DFT results

According to DFT-r2SCAN, intermetallic YAg (space group Pm-3m) has a plasma energy of 5.14 eV, an rms electron group velocity at E<sub>F</sub> of 6.58 ×10⁵ m/s and a product of resistivity and mean free path of 12.5 ×10⁻¹⁶ Ω m².